First-principles data

compound	symmetry	case	functional	remark	highest zone-center phonon [cm-1]
HfZr<sub>4</sub>TiN<sub>6</sub>	P4mm	-	PET-OMat-S (machine-learned potential)	without LO-TO splitting	606
stannite-type SnHgCu$_{2}$Te$_{4}$	-	+0.75% shear strain between [110] and [001]	DFT (r2SCAN)	without LO-TO splitting	186
Ti7NbC4	R3m	-	hybrid DFT (HSE06)	without LO-TO splitting	750
Os<sub>3</sub>As<sub>2</sub>	P-3m1	sheared by +3% between the [0001] and [11-20] axes	PET-OMat-S (machine-learned potential)	without LO-TO splitting	264
Ga3Al2P2Sb3	R3m	-	DFT-PBEsol	without LO-TO splitting	415
WSi3C4	Amm2	-	MACE-MPA-0 (machine-learned potential)	without LO-TO splitting	711
Sr<sub>4</sub>PbTe<sub>5</sub>	I4/mmm	-	PET-OMat-S (machine-learned potential)	without LO-TO splitting	133
MgBeSbH	P3m1	-	PET-OMAD-S (machine-learned potential)	without LO-TO splitting	1599